amorphous Si$_3$N$_4$ with surface densities of 4.3 NH$_2$ and 4.3 NH per nm², reaction N-H* + Ru(EtCp)2 → N-Ru(EtCp)* + EtCpH (Ru(EtCp)2 = bis(ethylcyclopentadienyl)ruthenium) at a full inhibitor layer of trichloro(propyl)silane (bound by Si(nPr)Cl3 + H* → SiC3H7Cl2* + HCl; 2.6 per nm²), at a gas pressure of 10 Pa, in a 1.16 nm² simulation cell
functional: transition-state theory on HSE06-D3(BJ)//r²SCAN+rVV10
remark: not checked against measurements; a higher saddle may lie on the way; its edge-sharing tetrahedra may be unusually reactive; one patch of a glass that a learned potential made; the slab has a lower form; with estimated vibrations
Arrhenius activation energy of the reaction from the adsorbed state (250 °C): 4.42 eV
log10 of the rate constant of the reaction from the adsorbed state in s⁻¹ (250 °C): -29.7
log10 of the reverse rate constant in s⁻¹ (250 °C): 1.2
log10 of the reaction probability per collision (250 °C): -40.3